Compound  System  Theory  Remark  Ir 4f7/2 BE (vs. EF, one-point calibration to experiment) [eV]  XPS chemical shift of Ir 4f7/2 from the substrate component [eV]
Ir(111) with one fcc-bound O atom per four top-layer Ir atoms (2×2 periodicity)  surface Ir atom (bonded to H and 9 Ir; 1.2 Å below the adsorbate-free surface's top heavy atom) beside reacted pyridine (split into C5H4N (on Ir and O) and H (on Ir)), coverage = 0.98/nm2  RPBE ΔSCF on r2SCAN+rVV10 geometries  its lab check passed, but had no case like this; other products may be lower  60.66  -0.15